We ran r2SCAN on Pd4Al9O16 (P-3m1) and found that its misfit strain ε on the SrTiO3(111) substrate (optimal simple match with symmetry preserved) is 2.1 %.
When LaAl12O19 (P63/mmc) is calculated with r2SCAN, the misfit strain ε on the SrTiO3(111) substrate (optimal simple match with symmetry preserved) is 1.2 %.